DFT results

When V₂MoS₆ in P4₂/mnm, tetragonal (pressure: 15 GPa) is calculated with WC, the density of states N(E) averaged over approximately EF ± 0.4 eV is 0.624 states/eV per atom.

When BiGaSe2Te in P3m1 (at 1.5 GPa) is calculated with r2SCAN+D3(BJ), the density of states N(E) averaged over approximately EF ± 0.4 eV is 0.173 states/eV per atom.

When Al₂Pd₃ in Fmmm, orthorhombic is calculated with PBE (remark: doubtful: it relaxed to a cell whose proportions differ from the given one's by over 8%), the density of states N(E) averaged over approximately EF ± 0.4 eV is 0.343 states/eV per atom.

When HfTa₂W₄N₇ in C2/m, monoclinic (lattice parameters set to HfTa₂Nb₄N₇ values) is calculated with r2SCAN, the density of states N(E) averaged over approximately EF ± 0.4 eV is 0.280 states/eV per atom.